First-principles data

At the transition-state theory on rev-vdW-DF2//r²SCAN+rVV10 level, the reaction [C2H3O2]* + Ru(EtCp)(NC4H4) → EtCp* + [C2H3O2]Ru(NC4H4)* (Ru(EtCp)(NC4H4) = (ethylcyclopentadienyl)(pyrrolyl)ruthenium) at a full inhibitor layer of acetic acid (bound by AcOH → C2H3O2* + ½ H2; 7.6 per nm²), less one molecule per cell, on Ru(0001) (clean surface) (1.57 nm² cell, gas at 10 Pa) (remark: not checked against measurements; from a constrained structure, not a true saddle; with estimated vibrations) shows a base-10 logarithm of the unimolecular rate constant from the adsorbed state in s⁻¹ at 250 °C of -36.0. At the transition-state theory on optB88-vdW//r²SCAN+rVV10 level, the reaction MoOF4 → MoOF3* + F* at a full inhibitor layer of bis(dimethylamino)dimethylsilane (bound by SiMe2(NMe2)2 + H* → SiC4H12N* + C2H7N; 1.8 per nm²) on amorphous Al2O3 with 7.2×10¹⁴ OH/cm² (1.11 nm² cell, gas at 10 Pa) (remark: not checked against measurements; from a constrained structure, not a true saddle; one patch of a glass that a learned potential made; the slab has a lower form; the top may be a constrained point on the way into the layer; with estimated vibrations) shows a base-10 logarithm of the unimolecular rate constant from the adsorbed state in s⁻¹ at 400 °C of 5.4. At the transition-state theory on HSE06-D3(BJ)//r²SCAN+rVV10 level, the reaction [C4H10O3Si]H* + RuO4 → [C4H10O3Si]RuO3(OH)* at a full inhibitor layer of butyltrihydroxysilane (bound by Si(nBu)(OH)3 → SiC4H11O3* + H*; 2.8 per nm²), less one molecule per cell, on methylated amorphous SiO2 (a model of SiOCH), with 2.8 Si-CH3 and 1.4 OH per nm² (1.45 nm² cell, gas at 10 Pa) (remark: not checked against measurements; an unconfirmed saddle; one patch of a glass that a learned potential made; the slab may have a lower form; with estimated vibrations) shows a base-10 logarithm of the unimolecular rate constant from the adsorbed state in s⁻¹ at 250 °C of -3.3. According to transition-state theory on optB88-vdW//r²SCAN+rVV10, the reaction Ru(EtCp)2 → Ru(EtCp)* + EtCp* (Ru(EtCp)2 = bis(ethylcyclopentadienyl)ruthenium) at a full inhibitor layer of hexanethiol (bound by HexSH → C6H13S* + ½ H2; 6.1 per nm²) on Cu(111) (clean surface) (1.48 nm² cell, gas at 10 Pa) (remark: not checked against measurements; from a constrained structure, not a true saddle; the inhibitors move aside, over an unknown barrier; with estimated vibrations) has a base-10 logarithm of the unimolecular rate constant from the adsorbed state in s⁻¹ at 250 °C of -100.0. According to transition-state theory on optB88-vdW//r²SCAN+rVV10, the reaction [C5H13O2Si]* + Ru(EtCp)2 → EtCp* + [C5H13O2Si]Ru(EtCp)* (Ru(EtCp)2 = bis(ethylcyclopentadienyl)ruthenium) at a full inhibitor layer of trimethoxy(propyl)silane (bound by Si(nPr)(OMe)3 + H* → SiC5H13O2* + CH4O; 2.3 per nm²) on hydroxylated m-ZrO2(-111) with 4.5 bridging OH/nm² (1.33 nm² cell, gas at 10 Pa) (remark: not checked against measurements; from a constrained structure, not a true saddle; with estimated vibrations) has a base-10 logarithm of the unimolecular rate constant from the adsorbed state in s⁻¹ at 250 °C of -37.1. According to transition-state theory on rev-vdW-DF2//r²SCAN+rVV10, the reaction N-H* + MoCl5 → N-MoCl4* + HCl at a full inhibitor layer of benzenethiol (bound by PhSH + NH2* → C6H5S* + NH3; 3.4 per nm²) on a-Si3N4 surface bearing 4.3 NH2 groups and 4.3 NH groups per nm² (1.16 nm² cell, gas at 10 Pa) (remark: not checked against measurements; its edge-sharing tetrahedra may be unusually reactive; one patch of a glass that a learned potential made; the slab has a lower form; with estimated vibrations) has a base-10 logarithm of the unimolecular rate constant from the adsorbed state in s⁻¹ at 400 °C of -8.1. According to transition-state theory on rev-vdW-DF2//r²SCAN+rVV10, the reaction [C8H20NSi]* + Hf(NMe2)4 → NMe2* + [C8H20NSi]Hf(NMe2)3* (Hf(NMe2)4 = tetrakis(dimethylamido)hafnium) at a full inhibitor layer of butyl(dimethylamino)dimethylsilane (bound by SiMe2(nBu)(NMe2) → SiC8H20N* + ½ H2; 2.0 per nm²) on W(110) (clean surface) (1.48 nm² cell, gas at 10 Pa) (remark: not checked against measurements; from a constrained structure, not a true saddle; with estimated vibrations) has a base-10 logarithm of the unimolecular rate constant from the adsorbed state in s⁻¹ at 250 °C of -20.7. According to transition-state theory on optB88-vdW//r²SCAN+rVV10, the reaction HfCp(NMe2)3 → Hf(C5H5)(NMe2)2* + NMe2* (HfCp(NMe2)3 = (cyclopentadienyl)tris(dimethylamido)hafnium) on bare Mo(110) (1.12 nm² cell, gas at 10 Pa) (remark: r2SCAN+rVV10 missed its lab check on sticking probabilities; crowded by its periodic images; with estimated vibrations) has a base-10 logarithm of the unimolecular rate constant from the adsorbed state in s⁻¹ at 250 °C of 7.2. At the transition-state theory on HSE06-D3(BJ)//r²SCAN+rVV10 level, the reaction [C4H9O3P]H* + HfCl4 → [C4H9O3P]HfCl3* + HCl at a full inhibitor layer of butylphosphonic acid (bound by BuPO3H2 + OH* → PC4H10O3* + H2O; 5.6 per nm²), less one molecule per cell, on model native oxide of Cu: Cu2O(100), bridging OH coverage 5.6 per nm² (1.43 nm² cell, gas at 10 Pa) (remark: not checked against measurements; from a constrained structure, not a true saddle; the reference layer relaxed to a lower form; with estimated vibrations) shows a base-10 logarithm of the unimolecular rate constant from the adsorbed state in s⁻¹ at 250 °C of -2.4. According to transition-state theory on optB88-vdW//r²SCAN+rVV10, the reaction [C5H4N]* + Mo(PhEt)2 → [C5H4N]Mo(PhEt)* + PhEt (Mo(PhEt)2 = bis(ethylbenzene)molybdenum) at a full inhibitor layer of pyridine (bound by pyridine → C5H4N* + ½ H2; 4.5 per nm²), less one molecule per cell, on bare TiN(100) (1.78 nm² cell, gas at 10 Pa) (remark: not checked against measurements; from a constrained structure, not a true saddle; with estimated vibrations) has a base-10 logarithm of the unimolecular rate constant from the adsorbed state in s⁻¹ at 250 °C of -10.7. According to transition-state theory on ωB97M-V//r²SCAN+rVV10, the reaction Hacac → acac* + H* (by O-H scission; Hacac = acetylacetone (enol)) on amorphous HfO2 with 6.7×10¹⁴ OH/cm² (1.19 nm² cell, gas at 10 Pa) (remark: r2SCAN+rVV10 missed its lab check on sticking probabilities; one patch of a glass that a learned potential made; with estimated vibrations) has a base-10 logarithm of the unimolecular rate constant from the adsorbed state in s⁻¹ at 250 °C of 10.1. At the transition-state theory on optB88-vdW//r²SCAN+rVV10 level, the reaction Ru(tmm)(CO)3 → Ru(tmm)(CO)2* + CO (Ru(tmm)(CO)3 = tricarbonyl(trimethylenemethane)ruthenium) at a full inhibitor layer of trimethoxy(propyl)silane (bound by Si(nPr)(OMe)3 + H* → SiC5H13O2* + CH4O; 2.0 per nm²), less one molecule per cell, on amorphous TiO2 with 4.1×10¹⁴ OH/cm² (1.46 nm² cell, gas at 10 Pa) (remark: not checked against measurements; an unconfirmed saddle; one patch of a glass that a learned potential made; with estimated vibrations) shows a base-10 logarithm of the unimolecular rate constant from the adsorbed state in s⁻¹ at 250 °C of -6.8. At the transition-state theory on optB88-vdW//r²SCAN+rVV10 level, the reaction [C4H9S]* + Ru(tmm)(CO)3 → [C4H9S]Ru(tmm)(CO)2* + CO (Ru(tmm)(CO)3 = tricarbonyl(trimethylenemethane)ruthenium) at a full inhibitor layer of butanethiol (bound by BuSH → C4H9S* + ½ H2; 5.4 per nm²) on bare Pt(111) (1.67 nm² cell, gas at 10 Pa) (remark: not checked against measurements; from a constrained structure, not a true saddle; with estimated vibrations) shows a base-10 logarithm of the unimolecular rate constant from the adsorbed state in s⁻¹ at 250 °C of -37.9. At the transition-state theory on HSE06-D3(BJ)//r²SCAN+rVV10 level, the reaction O-H* + PH3 → O-PH2* + H2 on amorphous Si2N2O (1.7 NH2/nm², 3.4 OH/nm², 3.4 NH/nm²) (1.18 nm² cell, gas at 10 Pa) (remark: r2SCAN+rVV10 missed its lab check on sticking probabilities; its edge-sharing tetrahedra may be unusually reactive; one patch of a glass that a learned potential made; the slab has a lower form; with estimated vibrations) shows a base-10 logarithm of the unimolecular rate constant from the adsorbed state in s⁻¹ at 250 °C of -15.0. At the transition-state theory on optB88-vdW//r²SCAN+rVV10 level, the reaction Hf(NMe2)4 → C8H23HfN4* + H* (by C-H scission; Hf(NMe2)4 = tetrakis(dimethylamido)hafnium) at a full inhibitor layer of aniline (bound by aniline → C6H6N* + H*; 4.5 per nm²), less one molecule per cell, on bare C54-TiSi2(001) (1.57 nm² cell, gas at 10 Pa) (remark: not checked against measurements; other bonds change too; the inhibitors move aside, over an unknown barrier; the slab has a lower form; with estimated vibrations) shows a base-10 logarithm of the unimolecular rate constant from the adsorbed state in s⁻¹ at 250 °C of -12.0. According to transition-state theory on rev-vdW-DF2//r²SCAN+rVV10, the reaction O-[C3H9Si]* + HfCl4 → O-HfCl3* + [C3H9Si]Cl at a full inhibitor layer of (dimethylamino)trimethylsilane (bound by SiMe3(NMe2) + H* → SiC3H9* + C2H7N; 3.4 per nm²) on amorphous InGaZnO4 with 6.9×10¹⁴ OH/cm² (1.16 nm² cell, gas at 10 Pa) (remark: not checked against measurements; one patch of a glass that a learned potential made; the slab has a lower form; with estimated vibrations) has a base-10 logarithm of the unimolecular rate constant from the adsorbed state in s⁻¹ at 250 °C of -8.1.